Computed values

We ran r2SCAN on a (310) slab of tetragonal Ta2CoB2 (P4/mbm, no. 127) and found that its WF is 4.48 eV. We ran r2SCAN on a (101) slab of monoclinic ZrTiC (C2/m, no. 12) and found that its WF is 3.66 eV. When a (110) slab of orthorhombic MnGa4 (Pnnm, no. 58) is calculated with r2SCAN, the WF is 4.29 eV. When a (01-12) slab of rhombohedral Fe6Co (R-3m, no. 166) is calculated with r2SCAN, the WF is 3.79 eV.